DFT results

| Formula | Space group | System | Functional | Remark | Result |
|---|---|---|---|---|---|
| ordered Ta0.5Nb0.5Mn | P4/mmm, No. 123 | keeping the HfNbMn2 lattice | GGA-PBEsol | - | frequency of the lowest Γ-point optical mode (negative values denote imaginary frequencies) 102.2 cm^-1 |
| VMo | Pm-3m, No. 221 | - | BEEF-vdW | - | enthalpy of formation -0.12 eV per atom |
| Ti2V4CN5 | P3m1, No. 156 | - | GGA-PBEsol | - | density of states within about 0.4 eV of the Fermi energy 0.504 states/eV per atom; spin polarization around the Fermi energy 1.73 %; largest single-site spin moment (m_max) 0.400 μB |
| LaSc2Cu | P4mm | - | HSE06 hybrid DFT | - | enthalpy of formation -0.03 eV per atom |
| SeS2 | C2 | +1.5% uniaxial strain along [010] | r2SCAN+D3(BJ) | - | unit-cell edge length a 7.633 Å; c lattice constant 4.589 Å; calculated density 3.084 g cm⁻³; mean nearest-neighbor separation 2.108 Å; shortest center-to-vertex distance in the Se coordination polyhedron 2.234 Å; maximum distance from Se to its first-shell neighbors 2.234 Å |
| Sc3NiCu2 | Cmmm, No. 65 | at p = 4 GPa | GGA-PBEsol | - | frequency of the lowest Γ-point optical mode (negative values denote imaginary frequencies) 46.98 cm^-1 |
| CuAuSn | I4mm, No. 107 | - | optB88-vdW | doubtful: the k-mesh, or the interpolation on it, may be too coarse | density of states within about 0.2 eV of the Fermi energy 0.328 states/eV per atom; average Fermi velocity 9.634 10⁵ m/s |
| SrAgO2 | P4/mmm, No. 123 | - | MACE-MPA-0 (machine-learned potential) | - | Voigt–Reuss–Hill shear modulus 40.77 GPa; Hill-averaged Young's modulus 104.9 GPa; elastic modulus C11 214.2 GPa; elastic modulus C12 78.99 GPa; elastic modulus C13 20.58 GPa; elastic modulus C33 120.7 GPa |